C6NbTa5 (P-3m1, No. 164), point defect Ta_Nb (q = 0), 48-atom simulation cell, with respect to the elemental phases by r2SCAN+SOC (remark: doubtful: it includes the strain energy of another functional's geometry) → formation energy -0.07 eV
NbOBr2 (C2) by HSE06+D3 → lattice constant a 14.34 Å, lattice constant b 3.873 Å, lattice constant c 6.989 Å, density 4.766 g/cm³, mean distance to the nearest neighbour 2.205 Å, β of the conventional cell 105.2 °